Simulation summary

Cu3KO6Zr2 (C2/m) was studied in HSEsol, where its theoretical band gap equals 3.56 eV.
As6O25Ti5 (P-31c) was studied in hybrid DFT (HSE06), where its theoretical band gap equals 4.73 eV.
MnMo5O36Y18 (P-1) was studied in r2SCAN+U, where its theoretical band gap equals 1.35 eV.
Within hybrid DFT (HSE06), La4Si3O12 (I-43d) is found to have a theoretical band gap of 6.40 eV.
BeGa2N4Si (I-4) was studied in DFT (r2SCAN), where its theoretical band gap equals 4.01 eV.
Within hybrid DFT (HSE06), NaO6PaSrZr (R3) is found to have a theoretical band gap of 5.48 eV.
AcAl2BiO6 (R3) was studied in hybrid DFT (HSE06), where its theoretical band gap equals 4.72 eV.
Within DD-RSH-CAM, Be3LiNaO4 (I4/m) is found to have a theoretical band gap of 9.86 eV.
O40SrTi16V7 (P-1) was studied in r2SCAN+U, where its theoretical band gap equals 0.59 eV.
Bi2WO6 (Pca21) was studied in hybrid DFT (HSE06), where its theoretical band gap equals 3.37 eV.
Within hybrid DFT (HSE06), Bi2O4STh (P2/m) is found to have a theoretical band gap of 1.51 eV.
Within hybrid DFT (HSE06), C4N4S3 (Pbcn) is found to have a theoretical band gap of 3.59 eV.
N6Ti3W (Ia-3) was studied in hybrid DFT (HSE06), where its theoretical band gap equals 1.55 eV.
Within DFT (r2SCAN), KSn2I4Br (P21/c) is found to have a theoretical band gap of 2.41 eV.
Within DFT (r2SCAN), K3O20Rb2Re5 (I-4) is found to have a theoretical band gap of 4.65 eV.
Within DFT (r2SCAN), IrZn (P-6m2) (spin polarization neglected) is found to have a theoretical band gap of 0.00 eV.